We ran ωB97M-V//ωB97X-D3(BJ) on gaseous CH3CH2CC (remark: not checked against measurements) and found that its adiabatic ionization energy (AIE) including structural rearrangement of the cation is 7.51 eV.